Calculated properties

crystal & space group & method & remark & heat of formation [eV per atom] \\
\hline
Ca$_2$MgBiAs & Cmc2$_1$, no. 36 & PET-OMAD-S (machine-learned potential) & - & -0.9 \\
Ag2HgSnTe4 & I-42m & r2SCAN & - & -0.2 \\
ordered Sn$_{0.5}$Ge$_{0.5}$S$_{0.25}$Te$_{0.25}$Se$_{0.5}$ & Pm, #6 & r2SCAN & doubtful: it includes the strain energy of another functional's geometry & -0.3 \\
Au2SnSb & R-3m & WC & doubtful: it includes the strain energy of another functional's geometry & -0.1 \\
TaNb3CN & Imm2 & HSE06 & doubtful: it includes the strain energy of another functional's geometry & -0.7 \\
CaPtNiSi$_2$ & I-4m2, no. 119 & LDA & - & -0.9 \\
ZrAu2Zn & P4/mmm & OFR2 & - & -0.4 \\
Rh$_3$Sn & P6$_3$/mmc, no. 194 & HSE06 & doubtful: it includes the strain energy of another functional's geometry & -0.4 \\
Ni$_4$TiGe$_3$ & Im-3m, no. 229 & r2SCAN+rVV10 & - & -0.2 \\
RbScMnCl$_6$ & P312, no. 149 & r2SCAN & - & -2.2 \\
RbNaO & R-3m, no. 166 & r2SCAN & - & -1.2 \\
BaAlGaO$_4$ & Cc, no. 9 & r2SCAN & - & -2.9 \\
Mg$_2$SnZn$_2$Te$_5$ & Imm2, no. 44 & r2SCAN & - & -0.6 \\
MgSc2SnN4 & I-42m & PET-OMat-S (machine-learned potential) & - & -1.0 \\
Ag3PS2Te2 & C2 & PBEsol & - & -0.1 \\
SrY$_2$F$_8$ & C2/m, no. 12 & rev-vdW-DF2 & - & -4.2 \\
Mo$_3$Ir & Pm-3n, no. 223 & HSE06 & doubtful: it includes the strain energy of another functional's geometry & -0.1 \\
LaAlSn & P-6m2, no. 187 & r2SCAN & - & -0.7 \\
Ir$_2$RhAl$_3$ & Cmmm, no. 65 & PBEsol & - & -1.0 \\
HfPt$_2$Se$_5$Te & Cm, no. 8 & r2SCAN+SOC & doubtful: it includes the strain energy of another functional's geometry & -0.7 \\
InGa$_2$PAs$_2$ & Cm, no. 8 & vdW-DF3-opt1 & doubtful: it includes the strain energy of another functional's geometry & -0.3 \\
Hf$_2$TaC$_2$N & I4mm, no. 107 & PBEsol & - & -1.2 \\
ScGaAl$_2$N$_4$ & P-42m, no. 111 & r2SCAN & - & -1.4 \\
Ta2NbSi6 & C222 & LDA & - & -0.6 \\